Compound & Case & Theory & Remark & Biaxial strain of the α-In2Se3 layer [%] & Magnitude of the electrostatic potential step across a lone α-In2Se3 layer on this lattice [V] & Biaxial strain of the GaSe-type AlS layer [%] \\
\hline
GaSe-type AlS monolayer on a polar α-In$_{2}$Se$_{3}$ monolayer & 2×2 on √3×√3 cells, rotated by 30°, the polar layer strained to fit & r²SCAN+rVV10 & not checked against measurements & 1.98 & 1.325 & 0.00 \\